First-principles data

formula; symmetry; case; functional; remark; result
RuPt; Pmma; on the lattice of RuRh; HSEsol; -; "density of states within about 0.2 eV of the Fermi level 0.955 states/eV per atom; mean Fermi velocity 4.035 10⁵ m/s"
RbMgH2F; P4/mmm; -; PBEsol; -; calculated band gap 2.52 eV
LaAu2Sn2; P2_1/m; -; PET-OMat-S (machine-learned potential); without LO-TO splitting; highest zone-center phonon 177 cm⁻¹
Sc2MoB6; P6/mmm; -; PET-OMAD-S (machine-learned potential); -; formation energy -0.84 eV per atom
InAl2P2Bi; P3m1; -; r2SCAN+SOC; doubtful; density of states within about 0.2 eV of the Fermi level 0.294 states/eV per atom
L12 TiPd3; -; (111)-plane biaxial strain: +1.5%, cell clamped out of plane; AM05; -; mean Fermi velocity 1.874 10⁵ m/s
ScNi4Ga; Cmmm; -; PBEsol+DMFT; -; "largest lasting moment of a d shell in the paramagnet 0.079 μB; largest instantaneous moment of a d shell 1.009 μB; mass enhancement of the quasiparticles 1.351"
MoV2; Fd-3m; -; r2SCAN; without LO-TO splitting; highest zone-center phonon 452 cm⁻¹